First-principles data

[rev-vdW-DF2//r2SCAN+rVV10] 2,4-dimethyl-1,3-pentadiene adsorbed on α-cristobalite SiO2(101) with 4.9 single silanols per nm², coverage 0.61 × 10¹⁴ cm⁻², molecular state (remark: the same calculation in r2SCAN+rVV10 missed its lab check): E_ads (negative for stable adsorption) = -0.66 eV